- trigonal La6Ag2Au (space group P-3m1): r²SCAN compression modulus 44 GPa
- tetragonal Cu10Zn2Sb4S13 (space group I-42m): r²SCAN shifted to the HSE06 gap refractive index extrapolated to infinite wavelength 3.03, clamped-ion dielectric permittivity ε(∞) 9.18, refractive index n (λ = 589 nm) 3.56, birefringence Δn at long wavelengths 0.073, refractive-index anisotropy at 589 nm 0.173, photon energy hν at the 1 per micron onset of direct absorption 1.70 eV
- orthorhombic Sc3Co4P4 (space group Immm): r²SCAN Sc 3d partial density of states at the Fermi level per eV per Sc atom 0.27, Co 3d partial density of states at the Fermi level per eV per Co atom 0.63, P 3p partial density of states at the Fermi level per eV per P atom 0.13
- monoclinic AuPa(PO4)2 (space group C2/m): r²SCAN shifted to the HSE06 gap+SOC calculated onset energy in excess of the band gap Eg 0.05 eV, photon energy hν at the 10 per micron onset of direct absorption 5.26 eV, direct-transition absorption coefficient α(589 nm) 0.00 per μm, ideal PCE at 0.5 μm absorber thickness (direct transitions only) 7.8 %